r2SCAN with a full core hole predicts that an O atom (neighbours Ga at 1.91 Å (which has 4 O), Zn at 2.01 Å (4 O), In at 2.26 Å (5 O), In at 2.28 Å (5 O); 2.14 Å from the defect) at an O vacancy (charge +2; the missing O was bonded to 1 In, 1 Ga and 2 Zn; nearest metals Zn at 2.0 Å, Ga at 2.1 Å, In at 2.3 Å, Zn at 2.8 Å and Zn at 3.0 Å) in amorphous 5:1:6 indium-gallium-zinc oxide (broadened by 1 eV, energy scale aligned to the experimental peak of ZnO) (remark: such values missed their lab check; a learned potential made the glass) has a rising-edge energy at 0.25 Mb in the O K-edge absorption spectrum of 531.87 eV, an absorption-weighted mean photon energy ⟨E⟩ at the O K edge from 528 to 548 eV of 538.39 eV, an E_peak (O K-edge XAS, peak 1 of 2) of 534.1 eV and an O K-edge absorption peak energy (2nd of 2 peaks) of 538.8 eV.

LAK with a full core hole on r2SCAN geometries predicts that an O atom (neighbours Ga at 1.83 Å (which has 4 O), Ga at 1.92 Å (4 O), Zn at 2.12 Å (5 O)) in a-InGaZnO₄ (melt-quench model no. 2, without defects, 1 eV smearing, energy calibration from the experimental ZnO peak position) (remark: such values missed their lab check; a learned potential made the glass) has a rising-edge energy at 0.25 Mb in the O K-edge absorption spectrum of 532.15 eV, an absorption-weighted mean photon energy ⟨E⟩ at the O K edge from 528 to 548 eV of 538.32 eV, an E_peak (O K-edge XAS, peak 1 of 3) of 535.4 eV, an O K-edge absorption peak energy (2nd of 3 peaks) of 539.4 eV and an energy of the 3rd of 3 peaks in the O K-edge XAS spectrum of 546.2 eV.

r2SCAN with a full core hole predicts that an O atom (of a hydroxyl; neighbours In at 2.20 Å (which has 6 O), Zn at 2.23 Å (4 O), In at 2.33 Å (6 O); H at 0.974 Å; 0.97 Å from the defect) at interstitial H (charge +1; as a hydroxyl; nearest metals In at 2.6 Å, Zn at 2.6 Å, In at 2.7 Å, In at 2.8 Å and Ga at 3.2 Å) in amorphous In-Ga-Zn oxide (In:Ga:Zn = 4:1:1) (1 eV broadening, energy scale calibrated to ZnO's measured peak) (remark: such values missed their lab check; a learned potential made the glass) has a rising-edge energy at 0.25 Mb in the O K-edge absorption spectrum of 533.47 eV, an absorption-weighted mean photon energy ⟨E⟩ at the O K edge from 528 to 548 eV of 538.98 eV, an E_peak (O K-edge XAS, peak 1 of 3) of 535.2 eV, an O K-edge absorption peak energy (2nd of 3 peaks) of 540.0 eV and an energy of the 3rd of 3 peaks in the O K-edge XAS spectrum of 546.9 eV.

LAK with a full core hole on r2SCAN geometries gives an O atom (neighbours Ga at 1.91 Å (which has 5 O), Ga at 1.94 Å (4 O), Zn at 2.04 Å (4 O), In at 2.14 Å (6 O)) in amorphous 1:2:1 indium-gallium-zinc oxide (melt-quench model no. 4, without defects, 1 eV smearing, energy calibration from the experimental ZnO peak position) (remark: such values missed their lab check; a learned potential made the glass) a rising-edge energy at 0.25 Mb in the O K-edge absorption spectrum of 532.99 eV, an absorption-weighted mean photon energy ⟨E⟩ at the O K edge from 528 to 548 eV of 538.82 eV, an E_peak (O K-edge XAS, peak 1 of 3) of 534.8 eV, an O K-edge absorption peak energy (2nd of 3 peaks) of 543.0 eV and an energy of the 3rd of 3 peaks in the O K-edge XAS spectrum of 546.3 eV.

LAK with a full core hole on r2SCAN geometries predicts that an O atom (neighbours Zn at 2.00 Å (which has 4 O), In at 2.09 Å (6 O), In at 2.10 Å (5 O)) in amorphous In-Ga-Zn oxide (In:Ga:Zn = 2:1:2) (defect-free, quenched sample 1, 1 eV broadening, energy scale calibrated to ZnO's measured peak) (remark: such values missed their lab check; a learned potential made the glass) has a rising-edge energy at 0.25 Mb in the O K-edge absorption spectrum of 530.96 eV, an absorption-weighted mean photon energy ⟨E⟩ at the O K edge from 528 to 548 eV of 538.22 eV, an E_peak (O K-edge XAS, peak 1 of 3) of 533.3 eV, an O K-edge absorption peak energy (2nd of 3 peaks) of 537.2 eV and an energy of the 3rd of 3 peaks in the O K-edge XAS spectrum of 542.7 eV.

r2SCAN with half a core hole predicts that an O atom (of a hydroxyl; neighbours Zn at 2.09 Å (which has 5 O), In at 2.18 Å (6 O), In at 2.34 Å (6 O); H at 0.994 Å; 0.99 Å from the defect) at interstitial H (charge +1; as a hydroxyl; nearest metals Zn at 2.3 Å, In at 2.6 Å, In at 2.6 Å, Zn at 2.6 Å and In at 3.0 Å) in amorphous In-Ga-Zn oxide (In:Ga:Zn = 4:2:3) (1 eV broadening, energy scale calibrated to ZnO's measured peak) (remark: such values missed their lab check; a learned potential made the glass; the structure isn't a minimum in HSE06; includes a lasting rearrangement of the glass) has a rising-edge energy at 0.25 Mb in the O K-edge absorption spectrum of 533.30 eV, an absorption-weighted mean photon energy ⟨E⟩ at the O K edge from 528 to 548 eV of 539.95 eV, an E_peak (O K-edge XAS, peak 1 of 2) of 535.5 eV and an O K-edge absorption peak energy (2nd of 2 peaks) of 540.3 eV.

r2SCAN with half a core hole predicts that an O atom (neighbours Ga at 1.90 Å (which has 4 O), Ga at 1.91 Å (4 O), Ga at 1.96 Å (5 O); 2.48 Å from the defect) at an O vacancy (charge +2; the missing O was bonded to 3 Ga; nearest metals Ga at 2.3 Å, Ga at 2.4 Å, Ga at 2.7 Å, Ga at 3.0 Å and Ga at 3.3 Å) in a-Ga₂O₃ (broadened by 1 eV, energy scale aligned to the experimental peak of ZnO) (remark: such values missed their lab check; a learned potential made the glass) has a rising-edge energy at 0.25 Mb in the O K-edge absorption spectrum of 532.55 eV, an absorption-weighted mean photon energy ⟨E⟩ at the O K edge from 528 to 548 eV of 539.11 eV, an E_peak (O K-edge XAS, peak 1 of 3) of 533.9 eV, an O K-edge absorption peak energy (2nd of 3 peaks) of 535.4 eV and an energy of the 3rd of 3 peaks in the O K-edge XAS spectrum of 541.2 eV.

LAK with a full core hole on r2SCAN geometries predicts that an O atom (neighbours In at 2.05 Å (which has 5 O), In at 2.05 Å (5 O), In at 2.08 Å (6 O)) in amorphous In-Zn oxide (In:Zn = 1:1) (defect-free, quenched sample 2, 1 eV broadening, energy scale calibrated to ZnO's measured peak) (remark: such values missed their lab check; a learned potential made the glass) has a rising-edge energy at 0.25 Mb in the O K-edge absorption spectrum of 531.64 eV, an absorption-weighted mean photon energy ⟨E⟩ at the O K edge from 528 to 548 eV of 538.45 eV, an E_peak (O K-edge XAS, peak 1 of 3) of 534.9 eV, an O K-edge absorption peak energy (2nd of 3 peaks) of 538.6 eV and an energy of the 3rd of 3 peaks in the O K-edge XAS spectrum of 545.4 eV.

r2SCAN with a full core hole predicts that an O atom (neighbours Zn at 2.07 Å (which has 4 O), In at 2.13 Å (5 O), In at 2.17 Å (6 O), In at 2.18 Å (6 O)) in amorphous In-Ga-Zn oxide (In:Ga:Zn = 5:1:3) (defect-free, quenched sample 4, 1 eV broadening, energy scale calibrated to ZnO's measured peak) (remark: such values missed their lab check; a learned potential made the glass) has a rising-edge energy at 0.25 Mb in the O K-edge absorption spectrum of 531.68 eV, an absorption-weighted mean photon energy ⟨E⟩ at the O K edge from 528 to 548 eV of 538.23 eV, an E_peak (O K-edge XAS, peak 1 of 3) of 533.6 eV, an O K-edge absorption peak energy (2nd of 3 peaks) of 535.3 eV and an energy of the 3rd of 3 peaks in the O K-edge XAS spectrum of 539.0 eV.

r2SCAN with half a core hole predicts that an O atom (neighbours Zn at 1.95 Å (which has 4 O), Zn at 2.01 Å (4 O), Zn at 2.01 Å (3 O), In at 2.08 Å (5 O); 2.77 Å from the defect) at an O vacancy (charge 0; the missing O was bonded to 1 In and 3 Zn; nearest metals Zn at 1.6 Å, Zn at 1.8 Å, In at 1.9 Å, Zn at 3.1 Å and Zn at 3.2 Å) in a-In-Zn-O (cation ratio In:Zn = 1:3) (broadened by 1 eV, energy scale aligned to the experimental peak of ZnO) (remark: such values missed their lab check; a learned potential made the glass; it may ionize in a larger cell) has a rising-edge energy at 0.25 Mb in the O K-edge absorption spectrum of 531.31 eV, an absorption-weighted mean photon energy ⟨E⟩ at the O K edge from 528 to 548 eV of 538.98 eV, an E_peak (O K-edge XAS, peak 1 of 3) of 533.6 eV, an O K-edge absorption peak energy (2nd of 3 peaks) of 538.6 eV and an energy of the 3rd of 3 peaks in the O K-edge XAS spectrum of 546.9 eV.

r2SCAN with half a core hole predicts that an O atom (neighbours In at 2.11 Å (which has 5 O), In at 2.12 Å (6 O), In at 2.13 Å (6 O), In at 2.34 Å (6 O)) in a-In₂O₃ (melt-quench model no. 3, without defects, 1 eV smearing, energy calibration from the experimental ZnO peak position) (remark: such values missed their lab check; a learned potential made the glass) has a rising-edge energy at 0.25 Mb in the O K-edge absorption spectrum of 531.68 eV, an absorption-weighted mean photon energy ⟨E⟩ at the O K edge from 528 to 548 eV of 538.26 eV, an E_peak (O K-edge XAS, peak 1 of 3) of 533.6 eV, an O K-edge absorption peak energy (2nd of 3 peaks) of 539.7 eV and an energy of the 3rd of 3 peaks in the O K-edge XAS spectrum of 546.0 eV.

r2SCAN with a full core hole gives an O atom (neighbours Ga at 1.84 Å (which has 5 O), In at 2.10 Å (5 O), In at 2.14 Å (6 O)) in a-In-Ga-O (cation ratio In:Ga = 1:1) (melt-quench model no. 2, without defects, 1 eV smearing, energy calibration from the experimental ZnO peak position) (remark: such values missed their lab check; a learned potential made the glass) a rising-edge energy at 0.25 Mb in the O K-edge absorption spectrum of 532.15 eV, an absorption-weighted mean photon energy ⟨E⟩ at the O K edge from 528 to 548 eV of 538.36 eV, an E_peak (O K-edge XAS, peak 1 of 3) of 534.1 eV, an O K-edge absorption peak energy (2nd of 3 peaks) of 537.8 eV and an energy of the 3rd of 3 peaks in the O K-edge XAS spectrum of 544.9 eV.